Relaxed structures from a DFT study of the reaction O-VO(OiPr)2* + O → O-VO(OiPr)(OCMe2)* + OH (hydrogen abstraction by a radical; following O-H* + VO(OiPr)3 → O-VO(OiPr)2* + iPrOH; the grafted V is bonded to one O of the surface) on α-cristobalite SiO2(101) with 4.9 single silanols per nm²

They can include metastable forms and reference structures, such as a clean host or a free molecule. Learned potentials proposed many of the starting structures, and made any amorphous part.

A slab (C6H28O67Si32V, net moment 1 μB), relaxed in r2SCAN+rVV10 with the first 40 atoms held:
134
Lattice="12.8567 0 0 -2.0524 12.6918 0 0 0 25" pbc="T T F"
H 7.08 2.814 6
H 3.353 5.987 6
H -0.375 9.16 6
H 8.755 12.333 6
H 1.73 0.184 6.474
H 10.859 3.357 6.474
H 7.132 6.53 6.474
H 3.405 9.703 6.474
O 5.86 1.102 7.332
O 2.133 4.275 7.332
O 11.262 7.448 7.332
O 7.535 10.621 7.332
Si 6.589 2.542 7.355
Si 2.862 5.715 7.355
Si -0.866 8.888 7.355
Si 8.264 12.061 7.355
Si 2.254 0.295 7.843
O 9.267 0.518 7.774
Si 11.383 3.467 7.843
O 5.539 3.691 7.774
Si 7.656 6.64 7.843
O 1.812 6.864 7.774
Si 3.929 9.813 7.843
O 10.941 10.037 7.774
O 0 2.816 7.898
O 9.129 5.989 7.898
O 5.402 9.162 7.898
O 1.675 12.335 7.898
Si 5.232 0.017 8.345
O 2.383 1.84 8.29
Si 1.505 3.19 8.345
O 11.512 5.013 8.29
Si 10.634 6.363 8.345
O 7.785 8.186 8.29
Si 6.907 9.536 8.345
O 4.058 11.358 8.29
O 7.806 2.577 8.414
O 4.078 5.75 8.414
O 0.351 8.923 8.414
O 9.481 12.096 8.414
Si 1.65 8.062 8.847
Si 10.78 11.237 8.849
Si 9.106 1.718 8.859
O 10.407 2.675 8.864
Si 5.379 4.894 8.851
O 6.681 5.849 8.863
O 2.952 9.019 8.863
O -0.778 12.195 8.864
O 5.227 0.702 9.805
O 1.515 3.817 9.831
O 10.667 7.003 9.824
O 6.921 10.185 9.826
O 1.454 7.441 10.324
O 10.583 10.643 10.34
O 8.94 1.15 10.37
O 5.196 4.335 10.354
Si 4.55 0.449 11.249
O 9.232 5.322 11.238
O 5.495 8.509 11.239
O 1.73 11.719 11.175
O 0.059 2.173 11.282
Si 0.855 3.587 11.281
Si 10.001 6.748 11.263
Si 6.279 9.923 11.278
O 3.553 1.652 11.646
O -0.156 4.806 11.61
O 8.971 7.947 11.595
O 5.25 11.11 11.661
Si 1.951 7.697 11.843
Si 9.401 1.347 11.915
Si 5.671 4.547 11.887
Si 11.1 10.844 11.861
O 7.143 3.932 12.128
O 3.417 7.068 12.091
O 2.093 9.267 12.136
O -0.286 10.233 12.084
O 10.87 0.745 12.199
O -1.665 12.41 12.238
O 5.758 0.472 12.329
O 9.5 2.911 12.308
O 5.807 6.11 12.279
Si 1.272 10.652 12.325
Si 12.432 1.102 12.405
O 2.005 3.615 12.412
Si 8.687 4.302 12.381
O 11.153 6.787 12.399
Si 4.95 7.474 12.368
O 7.456 9.944 12.392
Si -0.368 5.942 12.746
Si 8.774 9.073 12.745
Si 4.986 12.289 12.731
Si 3.342 2.78 12.802
O 4.615 3.782 12.832
O 0.897 6.946 12.822
O 10.056 10.06 12.833
O 8.338 0.552 12.854
O 1.57 11.286 13.74
O 8.907 5.014 13.836
O 5.12 8.18 13.828
O -0.147 1.714 13.889
H 0.784 1.739 14.162
O 3.019 2.154 14.249
H 9.809 4.963 14.181
O -0.706 5.257 14.186
H 5.993 8.11 14.234
O 8.472 8.351 14.174
O 4.557 11.612 14.181
H 8.728 7.424 14.252
H 6.754 2.466 14.394
H -0.202 4.477 14.437
H 4.866 10.716 14.37
H 3.747 1.719 14.771
H -0.562 9.613 14.825
V 2.56 11.732 15.272
C 6.493 2.703 15.426
H 5.679 3.433 15.412
O 4.979 0.845 15.484
H 10.614 11.617 15.497
H 0.889 9.457 15.844
C -0.144 9.792 15.822
H 7.36 3.163 15.904
C -0.26 11.249 16.108
O 0.706 12.017 16.106
H 6.908 0.741 16.175
C 6.07 1.452 16.173
O 3.101 10.571 16.219
C -1.618 11.801 16.377
H -0.758 9.222 16.521
H 0.477 0.176 16.579
H 10.768 11.269 17.206
C 5.66 1.741 17.607
H 4.82 2.439 17.62
H 5.355 0.822 18.111
H 6.488 2.184 18.165

A slab (C6H28O67Si32V, net moment 1 μB), relaxed in r2SCAN+rVV10 with the first 40 atoms held:
134
Lattice="12.8567 0 0 -2.0524 12.6918 0 0 0 25" pbc="T T F"
H 7.08 2.814 6
H 3.353 5.987 6
H -0.375 9.16 6
H 8.755 12.333 6
H 1.73 0.184 6.474
H 10.859 3.357 6.474
H 7.132 6.53 6.474
H 3.405 9.703 6.474
O 5.86 1.102 7.332
O 2.133 4.275 7.332
O 11.262 7.448 7.332
O 7.535 10.621 7.332
Si 6.589 2.542 7.355
Si 2.862 5.715 7.355
Si -0.866 8.888 7.355
Si 8.264 12.061 7.355
Si 2.254 0.295 7.843
O 9.267 0.518 7.774
Si 11.383 3.467 7.843
O 5.539 3.691 7.774
Si 7.656 6.64 7.843
O 1.812 6.864 7.774
Si 3.929 9.813 7.843
O 10.941 10.037 7.774
O 0 2.816 7.898
O 9.129 5.989 7.898
O 5.402 9.162 7.898
O 1.675 12.335 7.898
Si 5.232 0.017 8.345
O 2.383 1.84 8.29
Si 1.505 3.19 8.345
O 11.512 5.013 8.29
Si 10.634 6.363 8.345
O 7.785 8.186 8.29
Si 6.907 9.536 8.345
O 4.058 11.358 8.29
O 7.806 2.577 8.414
O 4.078 5.75 8.414
O 0.351 8.923 8.414
O 9.481 12.096 8.414
Si 10.775 11.238 8.844
Si 9.109 1.721 8.853
O 10.408 2.679 8.862
Si 5.378 4.892 8.854
O 6.681 5.846 8.864
Si 1.649 8.065 8.852
O 2.955 9.016 8.864
O -0.776 12.188 8.867
O 5.253 0.653 9.833
O 1.523 3.834 9.819
O 10.683 7.002 9.823
O 6.932 10.154 9.838
O 1.437 7.492 10.348
O 10.516 10.653 10.326
O 8.953 1.154 10.358
O 5.191 4.317 10.354
O 0.133 2.114 11.24
O 9.24 5.303 11.207
O 1.779 11.633 11.183
Si 4.612 0.358 11.29
Si 0.886 3.548 11.267
Si 10.015 6.722 11.255
O 5.52 8.473 11.276
Si 6.298 9.892 11.296
O -0.157 4.729 11.63
O 8.982 7.911 11.599
O 3.599 1.553 11.693
O 5.289 11.091 11.666
Si 11.079 10.818 11.83
Si 9.435 1.354 11.892
Si 5.677 4.505 11.888
Si 1.938 7.68 11.876
O -0.316 10.158 11.936
O 7.16 3.902 12.108
O 3.407 7.046 12.063
O 10.906 0.743 12.153
O 9.548 2.918 12.289
O 5.788 6.064 12.294
O 2.047 9.233 12.298
Si 1.198 10.615 12.313
O -1.646 12.368 12.254
O 5.778 0.331 12.412
Si 12.467 1.077 12.379
O 2.061 3.586 12.368
Si 8.7 4.286 12.356
O 11.168 6.741 12.394
Si 4.937 7.435 12.383
O 7.476 9.89 12.412
O 8.373 0.586 12.828
Si 3.363 2.721 12.796
O 4.653 3.7 12.843
Si -0.367 5.876 12.751
O 0.901 6.874 12.831
Si 8.796 9.028 12.754
O 10.072 10.027 12.834
Si 5.086 12.232 12.802
O 1.268 11.353 13.72
O -0.126 1.736 13.847
O 8.9 5.019 13.807
O 5.024 8.093 13.863
H 0.801 1.751 14.135
O 2.945 2.141 14.245
H 9.801 4.978 14.157
O -0.714 5.196 14.194
H 8.643 7.336 14.195
H 5.892 8.295 14.226
O 8.588 8.301 14.197
O 5.015 11.622 14.294
H -0.315 4.339 14.379
H -0.946 8.711 14.405
H 4.452 10.869 14.518
H 6.285 1.896 14.574
H 3.542 1.58 14.788
H 0.723 8.855 15.044
C -0.334 8.883 15.298
H 10.167 10.601 15.315
V 1.88 11.484 15.455
C 6.095 2.205 15.602
H 5.366 3.019 15.59
O 4.411 0.498 15.815
O 2.871 10.273 15.767
C -0.736 10.175 15.902
H 7.029 2.587 16.019
H -0.571 8.064 15.985
O 0.078 11.1 16.098
C 10.697 10.399 16.253
C 5.593 1.043 16.437
H 6.353 0.255 16.451
H 10.238 9.503 16.669
H 10.584 11.254 16.914
H 4.452 2.211 17.839
C 5.237 1.453 17.853
H 4.884 0.596 18.429
H 6.112 1.869 18.356

A slab (C6H28O67Si32V, net moment 1 μB), relaxed in r2SCAN+rVV10 with the first 40 atoms held:
134
Lattice="12.8567 0 0 -2.0524 12.6918 0 0 0 25" pbc="T T F"
H 7.08 2.814 6
H 3.353 5.987 6
H -0.375 9.16 6
H 8.755 12.333 6
H 1.73 0.184 6.474
H 10.859 3.357 6.474
H 7.132 6.53 6.474
H 3.405 9.703 6.474
O 5.86 1.102 7.332
O 2.133 4.275 7.332
O 11.262 7.448 7.332
O 7.535 10.621 7.332
Si 6.589 2.542 7.355
Si 2.862 5.715 7.355
Si -0.866 8.888 7.355
Si 8.264 12.061 7.355
Si 2.254 0.295 7.843
O 9.267 0.518 7.774
Si 11.383 3.467 7.843
O 5.539 3.691 7.774
Si 7.656 6.64 7.843
O 1.812 6.864 7.774
Si 3.929 9.813 7.843
O 10.941 10.037 7.774
O 0 2.816 7.898
O 9.129 5.989 7.898
O 5.402 9.162 7.898
O 1.675 12.335 7.898
Si 5.232 0.017 8.345
O 2.383 1.84 8.29
Si 1.505 3.19 8.345
O 11.512 5.013 8.29
Si 10.634 6.363 8.345
O 7.785 8.186 8.29
Si 6.907 9.536 8.345
O 4.058 11.358 8.29
O 7.806 2.577 8.414
O 4.078 5.75 8.414
O 0.351 8.923 8.414
O 9.481 12.096 8.414
Si 10.774 11.237 8.846
Si 9.107 1.719 8.851
O 10.408 2.676 8.864
Si 5.381 4.895 8.85
O 6.682 5.85 8.863
Si 1.65 8.066 8.856
O 2.954 9.02 8.863
O -0.775 12.187 8.867
O 5.234 0.627 9.846
O 1.521 3.814 9.829
O 10.673 7.01 9.821
O 6.947 10.185 9.818
O 10.509 10.649 10.324
O 8.924 1.145 10.35
O 5.218 4.329 10.355
O 1.467 7.498 10.358
O 9.265 5.305 11.221
O 5.49 8.516 11.215
Si 4.608 0.4 11.321
O 0.127 2.14 11.31
Si 0.89 3.567 11.289
Si 10.018 6.738 11.262
Si 6.285 9.926 11.258
O 1.756 11.687 11.327
O -0.146 4.764 11.619
O 8.967 7.912 11.61
O 5.269 11.131 11.602
O 3.628 1.63 11.691
Si 11.065 10.801 11.833
Si 9.443 1.338 11.872
Si 5.718 4.555 11.879
Si 1.949 7.7 11.894
O -0.328 10.139 11.922
O 10.908 0.704 12.084
O 7.187 3.935 12.131
O 3.429 7.09 12.114
O 9.564 2.899 12.269
O 5.83 6.122 12.256
O 2.056 9.256 12.304
O -1.638 12.354 12.252
O 5.8 0.404 12.425
Si 12.458 1.051 12.397
O 2.075 3.641 12.38
Si 8.741 4.282 12.367
O 11.173 6.766 12.394
Si 4.968 7.484 12.356
O 7.447 9.927 12.382
Si 1.156 10.603 12.383
Si 8.755 9.049 12.744
O 8.389 0.577 12.839
Si 3.394 2.802 12.791
O 4.682 3.785 12.845
Si -0.362 5.901 12.752
O 0.914 6.887 12.838
O 10.044 10.02 12.823
Si 5.085 12.247 12.758
O 8.971 4.969 13.832
O 5.166 8.193 13.815
O 1.157 11.227 13.848
O -0.183 1.662 13.884
H 9.887 4.952 14.146
H 6.075 8.208 14.147
O -0.723 5.195 14.178
O 8.408 8.343 14.173
H 4.78 10.579 14.203
O 4.948 11.53 14.213
O 3.077 2.228 14.264
H 8.738 7.447 14.304
H -0.25 4.386 14.4
H 0.462 1.2 14.454
H 3.73 1.673 14.713
H 5.922 2.23 15.148
H 9.554 12.099 15.12
H 7.357 1.215 15.447
H 10.427 10.605 15.5
V 0.858 11.81 15.554
O 4.397 0.314 15.678
O -0.736 12.654 15.692
C 6.403 1.558 15.858
C 10.007 11.517 15.926
C 5.558 0.383 16.178
H 12.121 1.533 16.449
H 9.221 11.236 16.63
C -1.78 12.328 16.634
O 1.12 10.708 16.664
H 6.641 2.108 16.775
H 3.583 11.056 16.837
C 3.979 12.033 17.114
C 12.595 0.928 17.224
H 5.066 12.015 17.16
H -1.335 11.72 17.43
H 0.542 1.507 17.679
H 11.85 0.706 17.991
H 3.59 12.256 18.116
